According to r2SCAN+rVV10, MoP(0001) (P-6m2) on top of Ge2As2Te5(0001) (P-3m1) (remark: this method failed a lab check: work of separation) has a work of separation (WoS) of 2.88 J/m².